DFT results

crystal, space group, theory, enthalpy of mixing ΔH_mix from the P42/mnm end members Cs2PdH4 and Rb2PdH4 [meV per atom]
CsRbPdH4, P-4n2, mBEEF, 7.217